LaPt4B in P6/mmm, (10-12) surface
functional: r2SCAN
work function Φ: 4.30 eV

zinc orthoarsenite (Zn₃As₂O₆) in Pbam, #55
functional: r2SCAN
heat of formation: -1.52 eV per atom

La₂SbI₂ in P-3m1, #164
functional: r2SCAN+rVV10
ρ: 5.50 g/cm3
signed distance to the hull of all other phases (positive above): -32 meV per atom
cohesive energy per atom: 4.45 eV per atom
DOS(EF): 0.37 per eV per atom

MnNb₂Te₆ in C2/m, #12
functional: r2SCAN+rVV10
layer exfoliation energy: 24.9 meV Å⁻²

La₃Pt₂Cu in Cmcm, #63
functional: r2SCAN+rVV10
ρ: 9.65 g/cm3
signed distance to the hull of all other phases (positive above): 8 meV per atom
cohesive energy per atom: 5.72 eV per atom
DOS(EF): 0.80 per eV per atom

Rh₇Pt₅ in C2/m, #12, (40-1) facet
functional: r2SCAN
E_surf: 2.02 J m-2

ordered MgSe₀.₈₇₅S₀.₁₂₅ in F-43m, #216, (110) facet
functional: r2SCAN
E_surf: 0.55 J m-2

Sr₈Cu₄Mn₆O₁₅S₄ in C2/m, #12
functional: r2SCAN+rVV10
elongation of the crystal's equilibrium form: 1.01
ECS flatness: 1.02
area fraction of the dominant facet family in the Wulff shape: 32 %
mean surface energy of the equilibrium morphology: 1.14 J m-2
formation energy E_f of 5 nm NPs: -2.147 eV per atom
sphericity of the Wulff shape: 0.93

Li₂Mg₆Al in C2/m, #12
functional: r2SCAN
incompressibility: 37 GPa

Ag₂GeSeS₂ in Cmc2₁, #36
functional: r2SCAN
cell volume per atom: 23.6 Å³/atom

Ga₁₁Si₃₆C₃₆BiN₁₂ in Cm, #8
functional: r2SCAN
total magnetic moment per atom: 0.00 μB per atom

Rb₂Au₁₂Sn₇ in P-6, #174
functional: r2SCAN
cell volume per atom: 22.9 Å³/atom

magnesium orthotellurate (Mg₃TeO₆) in R-3, #148
functional: HSE06
calculated minimum vertical gap between the valence and conduction bands: 5.45 eV
calculated electronic band gap Eg with SOC included: 5.22 eV
ρ: 4.48 g/cm3
signed distance to the hull of all other phases (positive above): -54 meV per atom
measured: density = 4.45 g/cm³ (single crystal, X-ray density, X-ray diffraction)

Cu2MnTe2 in P2/c, (100) surface
functional: RPBE
carbon adsorption energy calculated with the RPBE functional: 3.87 eV

ordered Ga₀.₈₇₅Al₀.₁₂₅Sb in F-43m, #216
functional: r2SCAN
ρ: 5.34 g/cm3
signed distance to the hull of all other phases (positive above): 1 meV per atom
cohesive energy per atom: 2.98 eV per atom

Fe₈Al₃ in R-3m, #166
functional: r2SCAN
lowest energy change on exchanging the positions of two dissimilar atoms: -0.17 eV

YHf₃N₄ in P6₃/mmc, #194, (0001) facet
functional: r2SCAN
work function Φ: 3.61 eV

tetragonal sodium metatantalate in P4/mbm, #127
functional: HSE06
calculated minimum vertical gap between the valence and conduction bands: 4.27 eV
measured: NaTaO3 (perovskite, Pnma): band gap = 4.0 eV (powder, solid-state synthesis at 850 °C)

ZnZr₈N₄ in I4/m, #87, interstitial C atom (Cᵢ)
functional: r2SCAN
E_bind (single C interstitial): 1.11 eV
volume occupied by a single inserted C atom: 3.4 Å3
C-induced change in net cell magnetic moment (one atom added): 0.00 μB

Tl₃TaSe₂S₂ in Fmm2, #42
functional: HSE06+D3
heat of formation: -0.65 eV per atom

K₂Y₄Cu₄Se₉ in C2/m, #12, neutral Se vacancy (VSe)
functional: r2SCAN
change in total cell magnetization due to one vacancy: 0.00 μB

Pb₁₅OsTe₂₄ in P1, #1
functional: r2SCAN+rVV10
calculated bandgap energy: 0.45 eV

Pt₇CdGe₂ in I4/mmm, #139
functional: r2SCAN
shear modulus G: 54 GPa
tensile modulus: 149 GPa

Li₂NbOF₅ in Cm, #8, (010) facet, atoms: as cut, against: InP
functional: band alignment (HSE06, as a correction to r2SCAN+rVV10)
barrier height for electron injection from InP (HSE06): 1.72 eV
HSE06 valence band offset (hole barrier) from InP: 2.95 eV
minimum band offset relative to InP (HSE06): 1.72 eV